Computed values

tetragonal MgCaSi₂P₄ (I4̄) by r2SCAN meta-GGA => highest polar longitudinal frequency 541 cm-1
tetragonal Zn₅SeS₄ (I4̄m2) by r2SCAN meta-GGA => electronic permittivity 5.61, ionic permittivity 3.12, refractive index 2.37, birefringence 0.000, reflectance below the gap 0.165, electronic polarisability 29.2 Å³ per formula unit